[r2SCAN+rVV10] Tl2Sn2S5 in C2/c: magnetization M = 0.00 μB per atom
[DFT-r2SCAN] Hf2CoAl8 in P4/mmm: magnetization M = 0.00 μB per atom
[DFT-HSE06] Sc2IrO6 in P321: magnetization M = 0.00 μB per atom
[DFT-r2SCAN] YZnAl in P63/mmc: magnetization M = 0.00 μB per atom
[DFT-r2SCAN] 6H-Ba3Cr2MoO9: magnetization M = 0.00 μB per atom
[DFT-HSE06] CaTi2SnO6 in Amm2: magnetization M = 0.00 μB per atom
[DFT-r2SCAN] Co3Pd in P63/mmc: magnetization M = 1.50 μB per atom
[DFT-HSE06] CsKTe3 in Cmc21: magnetization M = 0.00 μB per atom
[DFT-r2SCAN] KZnSb in P63/mmc: magnetization M = 0.00 μB per atom
[DFT-HSE06] PbTi2O6 in C2/m: magnetization M = 0.00 μB per atom
[r2SCAN+rVV10] V2O5 in C2/m: magnetization M = 0.00 μB per atom
[r2SCAN+U] Ba2MnF6 in P-3m1 (remark: the magnetic order is undecided): magnetization M = 0.00 μB per atom
[r2SCAN+U] MgNi2F6 in P-31m (remark: the magnetic order is undecided): magnetization M = 0.00 μB per atom
[DFT-r2SCAN] Pd9Si2 in Pnma: magnetization M = 0.00 μB per atom
[r2SCAN+U] Li3V5O10 in P-1: magnetization M = 0.00 μB per atom
[DFT-r2SCAN] TiNbC2 in R-3m: magnetization M = 0.00 μB per atom